r2SCAN gives neutral antisite Zr on the Zn sublattice (ZrZn) in ZrCu2Zn (space group Fm-3m, #225) (32-atom supercell) an average outward movement of the atoms coordinating the defect site of 0.028 Å and a largest host-atom relaxation distance of 0.073 Å.
r2SCAN gives a neutral Ag vacancy (5-fold site) in SrAg4 (space group I4/mmm) (25-atom cell) an average outward movement of the atoms coordinating the defect site of -0.173 Å and a largest host-atom relaxation distance of 0.180 Å.
r2SCAN gives a neutral Zr vacancy (site 3 of 3) in ZrTaC2 (space group P3m1) (36-atom cell) an average outward movement of the atoms coordinating the defect site of 0.107 Å and a largest host-atom relaxation distance of 0.116 Å.
r2SCAN predicts that neutral antisite Ni on the Al sublattice (NiAl) (next to 6 Al, 2 Co, 2 Ir and 4 Ni) in IrCoNi4Al6 (space group I4mm, #107) (24-atom supercell) has an average outward movement of the atoms coordinating the defect site of -0.007 Å and a largest host-atom relaxation distance of 0.059 Å.
r2SCAN gives neutral antisite Zn on the Ag sublattice (ZnAg) (site 2 of 4) in Ag9Zn2Al (space group P4/mmm, #123) (24-atom supercell) an average outward movement of the atoms coordinating the defect site of -0.020 Å and a largest host-atom relaxation distance of 0.081 Å.
r2SCAN predicts that neutral antisite Al on the C sublattice (AlC) (site 1 of 2) in Zr3W3Al2C4 (space group P-3m1, #164) (48-atom supercell) has an average outward movement of the atoms coordinating the defect site of 0.212 Å and a largest host-atom relaxation distance of 0.256 Å.
r2SCAN gives a neutral missing Zn atom (VZn) in Mg3Y3Zn2Al (space group P31m, #157) (27-atom supercell) an average outward movement of the atoms coordinating the defect site of 0.019 Å and a largest host-atom relaxation distance of 0.105 Å.
r2SCAN gives a neutral missing Au atom (Va_Au) (site 2 of 4) in VAu6Cu (space group Pmmm, #47) (32-atom supercell) an average outward movement of the atoms coordinating the defect site of -0.062 Å and a largest host-atom relaxation distance of 0.119 Å.